Compound, Symmetry, System, Functional, Result
rhombohedral HfMnSe₆Si₂, R3, temperature: 300, Boltzmann equation in r2SCAN+rVV10, "mean width of the phonons, as a share of their frequency, in r2SCAN with dispersion forces at 300 K 1.6 %; share of the lattice thermal conductivity that is tunnelling between modes at 300 K by the Boltzmann equation in r2SCAN 3.00 %"
cubic AgCs₅Si₃Te₉, P2₁3, temperature: 300, Boltzmann equation in r2SCAN+rVV10, "mean width of the phonons, as a share of their frequency, in r2SCAN with dispersion forces at 300 K 9.2 %"
rhombohedral As₄BrCa₂Pr₃, R3̄m, temperature: 300, Boltzmann equation in r2SCAN+rVV10, "mean width of the phonons, as a share of their frequency, in r2SCAN with dispersion forces at 300 K 1.3 %; share of the lattice thermal conductivity that is tunnelling between modes at 300 K by the Boltzmann equation in r2SCAN 3.96 %"
orthorhombic AgAlAsFO₄, Pnna, temperature: 300, Boltzmann equation in r2SCAN+rVV10, "mean width of the phonons, as a share of their frequency, in r2SCAN with dispersion forces at 300 K 5.0 %; share of the lattice thermal conductivity that is tunnelling between modes in r2SCAN with dispersion forces at 300 K 52 %"
monoclinic BNSe₂Sn₂, P2₁, temperature: 300, Boltzmann equation in r2SCAN+rVV10, "mean width of the phonons, as a share of their frequency, in r2SCAN with dispersion forces at 300 K 3.0 %; share of the lattice thermal conductivity that is tunnelling between modes at 300 K by the Boltzmann equation in r2SCAN 4.24 %"
orthorhombic CdCs₂GeTe₄, Pca2₁, temperature: 300, Boltzmann equation in r2SCAN+rVV10, "mean width of the phonons, as a share of their frequency, in r2SCAN with dispersion forces at 300 K 6.5 %; share of the lattice thermal conductivity that is tunnelling between modes in r2SCAN with dispersion forces at 300 K 68 %"
orthorhombic AgAsO₅Ti, Pna2₁, temperature: 300, Boltzmann equation in r2SCAN+rVV10, "mean width of the phonons, as a share of their frequency, in r2SCAN with dispersion forces at 300 K 6.2 %; share of the lattice thermal conductivity that is tunnelling between modes in r2SCAN with dispersion forces at 300 K 73 %"
orthorhombic CdCs₂GeO₄, Pca2₁, temperature: 300, Boltzmann equation in r2SCAN+rVV10, "mean width of the phonons, as a share of their frequency, in r2SCAN with dispersion forces at 300 K 24.1 %"
orthorhombic CdCs₂O₄Si, C222₁, temperature: 300, Boltzmann equation in r2SCAN+rVV10, "mean width of the phonons, as a share of their frequency, in r2SCAN with dispersion forces at 300 K 12.9 %"